vdW-DF-cx gives the (100) surface of TaCo2Ni (space group I-4m2) (5.4 Å film) a magnetic moment of 0.4 μB per atom.
LDA predicts that neutral Br on the In site (site 2 of 2) in PbIn<sub>2</sub>CaBr<sub>6</sub> (space group R3, rhombohedral) (30-atom supercell, referenced to the pure elements) (remark: doubtful: it includes the strain energy of another functional's geometry) has a defect formation energy of 1.4 eV.
r²SCAN gives ordered In<sub>2</sub>S<sub>1.5</sub>Se<sub>1.5</sub>(100) (space group C2, monoclinic) (film 19.6 angstroms in thickness) a calculated E<sub>g</sub> of 0.8 eV.
r²SCAN gives a neutral missing In atom in InZn<sub>4</sub>Ag (space group F-43m, cubic) (24-atom simulation cell) (remark: doubtful) a mean density of states in a window of roughly ±0.4 eV centred on E<sub>F</sub> of 0.289 states/eV per atom.